Calculated properties

harmonic transition-state theory on optB88-vdW//rev-vdW-DF2 run on O₂* splitting into 2 O* on Rh(211) precovered with 1.7 hfac per nm², 1.78 nm² cell, hfac: hexafluoroacetylacetonate (remark: the same calculation in rev-vdW-DF2 missed its lab check on clean surfaces' barriers; the layer has a lower arrangement that the search missed; the search may have missed a lower arrangement of the layer) finished: log₁₀ of the forward rate constant k_f (s⁻¹) at 200 °C = 11.0, log₁₀ of the forward rate constant k_f (s⁻¹) at 300 °C = 11.4, log₁₀ of the forward rate constant k_f (s⁻¹) at 400 °C = 11.7, log10 of the reverse rate constant in s⁻¹ at 300 °C, per site at unit coverages = -11.3
harmonic transition-state theory on r2SCAN+rVV10//rev-vdW-DF2 run on cleavage of H₂O* into OH* and H* on the (101̄5) face of ruthenium predosed with 1.2 chd per square nanometre, 1.69 nm² cell, chd: 1,3-cyclohexadiene (remark: the same calculation in rev-vdW-DF2 missed its lab check on clean surfaces' barriers) finished: log₁₀ of the forward rate constant k_f (s⁻¹) at 200 °C = 7.6, log₁₀ of the forward rate constant k_f (s⁻¹) at 300 °C = 8.5, log₁₀ of the forward rate constant k_f (s⁻¹) at 400 °C = 9.1, log10 of the reverse rate constant in s⁻¹ at 300 °C, per site at unit coverages = 0.0